With r²SCAN, we obtain for La4CNF2 (P2/m) a formation energy of -1.98 eV per atom.